DFT results

r2SCAN gives KTaO3 (Pm-3m) (remark: without LO-TO splitting) a highest phonon wavenumber at q = 0 (without LO–TO splitting) of 531 cm-1. In experiments on it, the highest zone-centre phonon is 838 cm⁻¹ (cubic perovskite, 232 K, infrared reflectance).
r2SCAN+rVV10 gives Sn(OH)N (Cmc21) (temperature: 300) a lattice thermal conductivity along the most conductive direction at 300 K (BTE, r2SCAN) of 45.51 W/m-K, an isotopically pure average lattice thermal conductivity at 300 K (r2SCAN, BTE) of 34.16 W/m-K, a proportion of heat-carrying phonon scattering due to four-phonon interactions in an r2SCAN BTE calculation at 300 K of 5.0 %, a cutoff MFP giving half of the total lattice thermal conductivity at 300 K by the BTE with the r2SCAN meta-GGA of 120.2 nm, a r2SCAN phonon thermal conductivity in the a direction at 300 K from Boltzmann transport theory of 45.51 W/m-K and a lattice thermal cond. κ_latt ∥ b (T = 300 K, r2SCAN, Boltzmann eq.) of 7.85 W/m-K.
HSE06, on the structure from r2SCAN+U, of the electrons alone, at long wavelengths predicts that Sc3MoO6 (#148) has a Δn of 0.011 and a refractive index (RI) of 2.087.
r2SCAN gives CuBSeS (#24) a calculated Eg of 1.84 eV.
r2SCAN predicts that the (110) surface of Heusler Ru2TiAl has a surface energy per unit area of 2.45 J m-2.
Boltzmann equation in PET-MAD, on a structure that the potential relaxed and DFT didn't gives HgZnGe2P4 (I-4) (temperature: 300) a wave-like tunneling fraction of κL at 300 K from the Boltzmann transport equation with a machine learning potential of 0.75 %, a fraction of the scattering of heat-carrying phonons arising from four-phonon (4ph) processes at 300 K in a Boltzmann transport calculation with a machine learning interatomic potential (MLIP) of 11.0 %, a phonon MFP at 50% of cumulative κL at 300 K from the Boltzmann transport equation with an MLIP of 196.3 nm, an a-axis lattice thermal conductivity at 300 K (BTE, machine-learned potential) of 10.10 W/m-K, a b-axis lattice thermal conductivity at 300 K (machine-learned interatomic potential, phonon BTE) of 10.10 W/m-K and a phonon thermal conductivity along the c axis at 300 K from the BTE with an ML potential of 8.91 W/m-K.
r2SCAN predicts that ordered In0.8Ga0.2N (#82) has a ΔHf of -0.18 eV atom⁻¹.
r2SCAN predicts that the (100) surface of PbTi3O7 (#11) has an ionization energy of 5.74 eV.
AMSET without the carriers' screening of phonons (r2SCAN's bands fitted to HSE06's, with spin-orbit coupling) gives Lu2Al3C3N (#194) (temperature: 900, bands: hse06, carriers: electrons, doping: 19) an AMSET-calculated electron mobility μe at 900 K of 22 cm² V⁻¹ s⁻¹, an electron mobility μe at 900 K along the second-highest-mobility axis (AMSET) of 28 cm² V⁻¹ s⁻¹, a fraction of electron scattering due to polar phonons in the pure crystal at 900 K of 98 %, an inverse electron lifetime due to polar phonons in the impurity-free crystal at 900 K of 219.1 per ps, an electron mobility at n = 10¹⁹ cm⁻³ and 900 K (AMSET) of 21 cm² V⁻¹ s⁻¹ and an AMSET n-type conductivity at 900 K for n = 10¹⁹ cm⁻³ of 34 S/cm.
r2SCAN predicts that AuSi2Sb3 (#9) has a bulk modulus B of 60 GPa.
r2SCAN gives KBaIn2Nb4O12 (#166) a root-mean-square band velocity at EF of 5.03 10⁵ m/s.
HSE06 predicts that AgGa2Si2AsP4 (#5) has a κL along a at 300 K (HSE06, BTE) of 12.41 W/m-K, a κ_lat along the b axis at 300 K from the phonon Boltzmann equation in HSE06 of 11.86 W/m-K, a component of the lattice thermal conductivity tensor along c at 300 K (DFT-HSE06, BTE) of 11.91 W/m-K, a MFP below which phonons contribute 50% of κ_lat at 300 K (HSE06, BTE) of 350.8 nm, an orientation-averaged phonon thermal conductivity at 300 K excluding phonon-isotope scattering (BTE with the HSE06 hybrid functional) of 12.18 W/m-K and a fraction of the scattering of heat-carrying phonons arising from four-phonon (4ph) processes in an HSE06 Boltzmann transport calculation at 300 K of 5.7 %.